Neutral Mn on the Y site in Y$_{2}$CrMnO$_{6}$ (P2$_{1}$/c, #14) (40-atom supercell) was studied in HSE (remark: not the ground state), where its net spin magnetisation per cell equals 32 μ_B and its maximum spin magnetic moment on a single atom equals 4.376 μ_B.
Al substituting for B in Ca3BSbO3 (P63/mmc) (1 in 6) was studied in HSE, where its ΔE$_{sub}$ equals 1.10 eV.
CePdAl$_{3}$ (I4mm, #107) was studied in MS-PBEl, where its density of electronic states g(E) within roughly 0.2 eV on either side of the Fermi level equals 1.306 states/eV per atom.
Within r²SCAN, Nb incorporated on the Cd sublattice in rocksalt CdSe (sublattice concentration 1/16) (remark: doubtful) is found to have a ΔE$_{sub}$ of 0.91 eV.